Simulation summary

According to DFT (r2SCAN), W4MoC5 (Amm2, #38) has a net magnetic moment μ of 0.00 Bohr magnetons per atom.
At the DFT (r2SCAN) level, CaSc2Se4 (Fd-3m, #227) shows a net magnetic moment μ of 0.00 Bohr magnetons per atom.
At the HSE06 momentum matrix elements and transition energies level, Mg-doped Al30In6N36 shows a coefficient of radiative electron capture of 0.621 10⁻¹³ cm³/s.
According to DFT (r2SCAN), PaCo3 (Pm-3m, #221) has a calculated density of 12.50 g cm⁻³, a cohesive energy of 5.28 eV atom⁻¹ and a density of states at the Fermi energy of 0.55 per eV per atom.